Calculated properties

At the r2SCAN with HSE06 band edges level, an As interstitial (As_i) in cristobalite-type boron arsenate shows a transition level above valence band (+5/+3) of 0.29 eV.

According to r2SCAN with spin–orbit coupling, CsLaCdTe3 [Cmcm] has a undoped Seebeck coefficient (a, 900 K) of -229 μV/K.

At the HSE06 level, Cr(O2)F2 [C2/m] shows a theoretical least direct gap of 2.75 eV.

At the r2SCAN+rVV10 level, lanthanum monosulfide [P63/mmc] shows a field gradient Vzz (La) of -0.15 ×10²¹ V/m², a field gradient's asymmetry (La) of 0.00, a quadrupole coupling size (La) of 0.768 MHz, a highest NQR line (La) of 0.164 MHz, a field gradient Vzz (S) of -1.09 ×10²¹ V/m² and a field gradient's asymmetry (S) of 0.00.